r²SCAN run on ilmenite-type NaMnCl3, -3% (11-20) biaxial strain finished: lowest zone-centre optic mode frequency (negative when imaginary) = 86.90 cm^-1
vdW-DF3-opt2 run on Sc2AuCuGe2 in P3m1 finished: ΔHf = -0.72 eV/atom
PBEsol run on monoclinic Cu2InScO4 in C2/m, no. 12 finished: atomic volume = 13.2 Å^3/atom
r²SCAN run on Ag2Ga5Al in I4/mmm finished: volumetric mass density = 7.086 g/cm^3, avg. NN distance rNN = 2.893 angstrom, cell length a = 5.857 angstrom, unit-cell edge length c = 8.078 angstrom, average distance from the Ga site to its 12 nearest neighbors = 2.905 angstrom
PET-OMAD-S (machine-learned potential) run on orthorhombic CdSnS3 in Pnma, no. 62 finished: VRH shear modulus G = 19.61 GPa, VRH Young's modulus = 53.65 GPa, Poisson's ratio (Hill) = 0.368, vL (polycrystal) = 4.281 km/s, transverse sound velocity vt of the polycrystalline aggregate = 1.956 km/s, θD from the mean sound velocity = 237.1 K
r²SCAN run on monoclinic ordered InSb0.75P0.25 in Cm, no. 8 finished: volumetric mass density = 5.431 g/cm^3, avg. NN distance rNN = 2.706 angstrom, cell length a = 16.77 angstrom, unit-cell edge length b = 4.513 angstrom, unit-cell edge length c = 7.807 angstrom, cell angle beta (conventional cell) = 117.7 °
HSE06 run on tetragonal KAgH2F4 in I422, no. 97 finished: atomic volume = 12.7 Å^3/atom
SevenNet-l3i5 (machine-learned potential) run on monoclinic LuAlNb2O8 in Cm, no. 8 finished: ΔHf = -2.87 eV/atom
HSE06 run on Ga3BN2As2 in Cm finished: density of states within about 0.2 eV of the Fermi energy = 0.024 states/eV per atom
HSE06 run on tetragonal CaHfNbIr2 in I-4m2, no. 119 finished: density of states within about 0.2 eV of the Fermi energy = 0.495 states/eV per atom
HSE06+D3(BJ) run on Ga2Te2Se in Cm (remark: doubtful: it includes the strain energy of another functional's geometry) finished: alloy formation enthalpy from the C2/m parent compounds Ga2Se3 and Ga2Te3 = 25.11 meV/atom
r²SCAN run on orthorhombic SrCaZnAs2 in Cmc21, no. 36, +1.6% (100) biaxial strain finished: atomic volume = 25.7 Å^3/atom
PET-MAD-S 1.6 (machine-learned potential) run on cubic Be3ZnSe4 in P-43m, no. 215 finished: atomic volume = 18.5 Å^3/atom
PBEsol run on trigonal BaLaPd2Sb2 in P-3m1, no. 164 finished: ΔHf = -1.04 eV/atom
HSE06+BSE run on tetragonal Mg2LaAgF8 in I4/mmm, no. 139 (remark: doubtful) finished: binding energy Eb of the lowest-energy direct exciton = 1.669 eV, n_BSE(589 nm) = 1.592
PBEsol run on tetragonal ScAuAg in I4mm, no. 107 (remark: without LO-TO splitting) finished: top zone-centre optical mode = 224 cm^-1